When the (100) surface of Mn2Zn5 (space group C2/c) (11.7 Å film) is calculated with r2SCAN+rVV10 (remark: not the ground state), the net magnetic moment is 1.1 μB per atom.
When the (0001) facet of hcp cobalt metal (space group P63/mmc, No. 194) (t_film = 6.0 Å) is calculated with PBEsol+SOC, the net magnetic moment is 1.6 μB per atom.